DFT-LDA predicts that a neutral Se-site vacancy (next to 3 Mo) in MoSe4Ta (P-6m2) (supercell size: 24 atoms, reference: pure elements) (remark: doubtful: it includes the strain energy of another functional's geometry) has a formation energy E_f of 3.53 eV.